First-principles data

Compound; Symmetry; Case; Method; Remark; Formation energy [eV]
monoclinic Sc6InS4; P2_1/m; neutral point defect In_{S} (site 2 of 2), 44-atom supercell, elemental reference states; MACE-MPA-0 (machine-learned potential); -; 4.2
orthorhombic YCuSi; Pmmm; neutral point defect B_{i}, 24-atom supercell, elemental reference states; HSE06; doubtful: it includes the strain energy of another functional's geometry; 1.6
Mg3Cd2HgTe6; P3m1; neutral Cd-on-Mg antisite (site 3 of 3), 48-atom cell, from the pure elements; PBEsol; -; 0.9
tetragonal CaPtCuGa2; I-4m2; neutral point defect V_{Cu}, 25-atom supercell, elemental reference states; HSE06; doubtful: it includes the strain energy of another functional's geometry; 0.0
RbGeO6I; P312; neutral Ar interstitial, 27-atom cell, from the pure elements; SevenNet-l3i5+D3(BJ) (machine-learned potential); -; 0.1
monoclinic Nb3WV2C6; Pm; neutral point defect Vac_{C} (site 6 of 6), 24-atom supercell, elemental reference states; HSE06; doubtful: it includes the strain energy of another functional's geometry; 0.1
orthorhombic Sr2CaWN4; Pmn2_1; neutral point defect Ca_{W}, 32-atom supercell, elemental reference states; r²SCAN+rVV10; doubtful: it includes the strain energy of another functional's geometry; 8.3
rhombohedral Y6ScAlN8; R-3m; neutral point defect V_{Y} (site 3 of 3), 48-atom supercell, elemental reference states; MACE-MPA-0 (machine-learned potential); -; 6.3